{"compound": "monoclinic InGaAlP3", "space_group": "Cm", "system": "+0.8% biaxial strain in the (100) plane", "method": "r²SCAN", "longest distance from P to its first shell of neighbours [Å]": 2.562, "strain normal to the (100) plane [%]": -0.461}
{"compound": "tetragonal InSc4Al2N7", "space_group": "I4mm", "method": "GGA-PBE", "density [g/cm³]": 4.801, "mean distance to the nearest neighbour [Å]": 2.119, "lattice constant a [Å]": 3.163, "lattice constant c [Å]": 30.88, "mean distance from the In site to its 6 nearest neighbours [Å]": 2.258}
{"compound": "vacancy-ordered double perovskite Cs2PbCl6", "system": "+2.25% uniaxial strain along [111], other dimensions held", "method": "GGA-PBE", "mean electron mass [m_e]": 0.66}
{"compound": "AuAlOSe", "space_group": "Pmm2", "method": "r2SCAN+D4", "remark": "doubtful", "density of states within about 0.2 eV of the Fermi level [states/eV per atom]": 0.326}